DFT (r2SCAN) predicts that VCoPd5Te2 [No. 107] has a largest atomic moment of 1.94 μB, a magnetisation of 0.00 T and a size of the spin polarisation at Fermi level of 58 %.
DFT (r2SCAN) predicts that SrCoRh [No. 129] has a largest atomic moment of 2.17 μB, a magnetisation of 0.00 T, a size of the spin polarisation at Fermi level of 0.00 % and a lead of parallel spins over the best other order of -15 meV per magnetic atom.
DFT (r2SCAN) gives HfMo2O5 [No. 2] a largest atomic moment of 0.50 μB, a magnetisation of 0.00 T and a lead of parallel spins over the best other order of -27 meV per magnetic atom.